Calculated properties

SrAuIn [P-6m2, no. 187]; r²SCAN; mean Bader charge (Sr) 1.41 e; mean Bader charge (Au) -1.21 e; mean Bader charge (In) -0.20 e
Y2Pd3AlGe4 [P-4m2, no. 115]; r²SCAN; interband ε2 (3 eV) 14; interband ε2 (5 eV) 8.3